Simulation summary

Calculations on a (100) thin film of tungsten dioxide (WO2) (roughly 10 Å in thickness, outermost O sites occupied by Se) with DFT-r2SCAN yield a D(E) averaged from about 0.2 eV below to about 0.2 eV above EF of 0.464 states/eV per atom.

Calculations on silver indium selenide (AgInSe2) (#156) with DFT-PBEsol yield a D(E) averaged from about 0.2 eV below to about 0.2 eV above EF of 0.182 states/eV per atom, a Voigt–Reuss–Hill shear modulus of 9.92 GPa, an E_VRH of 27.94 GPa, an elastic tensor component C11 of 67.38 GPa, an elastic tensor component C12 of 51.33 GPa and an elastic tensor component C13 of 36.27 GPa.